Simulation summary

Within r²SCAN, an O-vacancy–F complex near the interface of Hf₀.₅Zr₀.₅O₂ on SiO₂ on Si(001) (0.1 Å into the amorphous SiO2 from interface 2, the first interface of SiO2 with Hf0.5Zr0.5O2) (remark: one site in one model; not checked against measurements) is found to have an Eb (>0 bound) vs. interstitial F at 1.5 Å in a-SiO₂, EF = E_VBM(Si) of 0.99 eV, an Eb,F (positive if bound) w.r.t. interstitial F 1.5 Å into amorphous SiO₂ at mid-gap EF of Si of 0.99 eV and a F passivation (binding) energy vs. interstitial F at 1.5 Å depth in amorphous SiO₂, EC − EF = 0 in Si, positive if bound of 0.88 eV.